DFT (r2SCAN) run on monoclinic CuCrF5 in C2/c, No. 15 finished: calculated energy band gap = 1.25 eV
DFT (r2SCAN) run on triclinic Tl3Fe5O9 in P-1, No. 2 finished: calculated energy band gap = 0.46 eV
DD-r²SCANH with spin-orbit coupling run on tetragonal SrCe4O9 in I-4, No. 82 finished: calculated energy band gap = 3.74 eV
r²SCAN+rVV10 run on Rb2AcSe2 in R-3m finished: calculated energy band gap = 0.00 eV